DFT results

| crystal | space group | system | theory | N(E) within ~0.2 eV of E_F [states/eV per atom] |
|---|---|---|---|---|
| orthorhombic Ta2NbSi6 | C222 | (001) biaxial strain, ε = +2% | BLYP | 0.328 |